tetragonal La2AuSb4 in #115
functional: r2SCAN meta-GGA
heat of formation: -0.95 eV/atom

monoclinic YSc3Al2N6 in #8
functional: DFT (PBEsol)
G_Hill: 135.0 GPa
isotropic Young's modulus in the Voigt–Reuss–Hill (VRH) scheme: 332.6 GPa
ΔH_mix relative to Sc2AlN3 (C2/m) and Y2AlN3 (C2/m): 27.50 meV atom⁻¹
νH: 0.232
isotropic aggregate VP: 9.136 km/s
S-wave velocity of the polycrystalline material: 5.397 km/s

tetragonal Nb3Au2 in #139, substitutional molybdenum impurity at the gold site (MoAu), sublattice concentration 1/10
functional: HSE06 hybrid DFT
electronic density of states near the Fermi level (within about 0.4 eV): 0.527 states/eV per atom

trigonal SnPtSSe3 in #156, neutral platinum vacancy (VPt), 24-atom cell, chemical potentials of the pure elements
functional: rev-vdW-DF2
defect formation energy: 3.28 eV

tetragonal Zr4CoPd in #124, (110) facet, 9.1 Å thick film
functional: PET-OMat-S (machine-learned potential)
γ_surf: 1.35 J/m²

monoclinic Cd2Sn2PSb3 in #5, neutral tin vacancy (VSn), 32-atom simulation cell
functional: DFT (PBEsol)
calculated occupied-unoccupied gap: 0.035 eV

orthorhombic Ba3Au4 in #71, (010) facet, 11.7 Å thick film
functional: r²SCAN+D3(BJ)
remark: doubtful: it includes the strain energy of another functional's geometry
γ_surf: 0.74 J/m²

tetragonal MgB2S4 in #87, (100) facet, 13.5 Å thick film
functional: DFT (PBEsol)
electron affinity (EA): 3.94 eV

tetragonal Ca2Ir4ZnGa3 in #115
functional: MACE-MPA-0 (machine-learned potential)
G_Hill: 30.19 GPa
isotropic Young's modulus in the Voigt–Reuss–Hill (VRH) scheme: 82.71 GPa
C11: 140.7 GPa
C12: 71.14 GPa
C13: 97.63 GPa
C33: 147.0 GPa

hexagonal HfZrPd4In2 in #187
functional: rev-vdW-DF2
electronic density of states near the Fermi level (within about 0.2 eV): 0.603 states/eV per atom

Cu7Al6 in R-3m, (10-11) surface, 12.4 Å film
functional: HSE06 hybrid DFT
electronic density of states near the Fermi level (within about 0.2 eV): 0.216 states/eV per atom

rhombohedral RuCo3Cu in #160, (11-20) facet, 6.3 Å thick film
functional: PBEsol+DMFT
largest lasting magnetic moment of any d shell in the paramagnetic regime: 1.311 μ_B
maximum instantaneous local moment of a d shell: 1.772 μ_B
m*/m_band: 2.664